Simulation summary

We ran BEEF-vdW on rev-vdW-DF2 geometries on an ordered monolayer of the sulfonic acid C8H18O3S (R-SO3H → RSO3* + H*, R = octyl, H* on a surface anion) on bare tetragonal SrTiO3(001), TiO2-ended (3.3 molecules per nm², 1 per cell) (remark: this kind of calculation missed its lab check; such changes were mostly too negative) and found that its change in work function on coating (the step in the vacuum level, with no band bending) is -1.06 eV. When tetragonal P42/nmc Hf0.25Zr0.75O2 with La substituting 12.5% of the cation sites and charge-compensating vacancies on 3.12% of the O sites (zero pressure, one Zr21Hf7La4O62 SQS) is calculated with DFT (PBEsol) (remark: not checked against measurements; the tetragonal cell is distorted, and is tetragonal only on average), the mean optical permittivity is 5.36. We ran r2SCAN+rVV10 on the etch step (*Si)2(*SiH)Si(NH2) + HF(g) + HF(g) → (*Si)(*SiH)SiF(NH2) + *SiH + HF(g) (HF breaking the Si-Si back bond, with a second HF as the proton's relay) on Si(100)-(2×1) saturated with coadsorbed NH2 and H (one of each per dimer, NH2 in a same-side arrangement along the row) (computational cell spanning 1.18 nm² in the surface plane) and found that its change in the cell's outward dipole (after the step, with any gaseous product gone, from the surface before the step) is 0.04 e Å. We ran DFT (PBEsol) on the band of the antisymmetric Si-C stretch of CH3 bonded to Si (mixed with the rock of CH3 bonded to Si; 2 modes per cell) at the reacting site after the step Si-H* + SiMe3(NMe2) → Si-SiMe3* + HNMe2 on (2×1)-reconstructed Si0.5Ge0.5(100) surface with each dimer atom capped by a single H (cell covering 1.2 square nanometres) (remark: one random arrangement of the alloy; the product may have lower forms) and found that its mean length of the stretching bonds is 1.877 Å.